TiNiGe in Pnma by r2SCAN, from the Fermi surface => direction-averaged plasma frequency 0.96 eV
KSr2As in R-3m by r2SCAN+rVV10, from the Fermi surface => direction-averaged plasma frequency 2.62 eV